Crystal  Symmetry  Case  Theory  Remark  Density of states within about 0.4 eV of the Fermi level [states/eV per atom]
monoclinic La2V2O9  C2/m  at 10 GPa  PBE  -  0.104
orthorhombic GeWO5  Amm2  -  PBE  doubtful  0.111
monoclinic HfW2VO8  P2/m  on the lattice of HfW2NbO8  PBE  -  0.512
monoclinic Ga4Al4N7As  Pm  -  PBE  -  0.053